DFT results

PET-OMat-S (machine-learned potential) gives cubic CuGa4 (space group Im-3m) a ΔHf of 0.1 eV atom⁻¹.